Simulation summary

Compound, Symmetry, Case, Method, Remark, Result
Al2Cu2Ag, "P4/mbm, #127", "neutral Cu-site vacancy, 40-atom cell, from the pure elements", BLYP, doubtful: it includes the strain energy of another functional's geometry, defect formation enthalpy ΔHf -0.19 eV
CoRu5MoW, "Amm2, #38", "Pd atom occupying a Co lattice site, 1 in 4", HSE, -, substitution energy -0.99 eV
A15 Nb3Si, "Pm-3n, #223", -, optB86b-vdW, -, "near-Fermi-level density of states (DOS, window half-width ≈ 0.4 eV) 1.096 states/eV per atom"
Bi2Sc2Sr2S, "I4/mmm, #139", "neutral Sc-site vacancy, 35-atom cell, from the pure elements", r²SCAN, -, defect formation enthalpy ΔHf -0.17 eV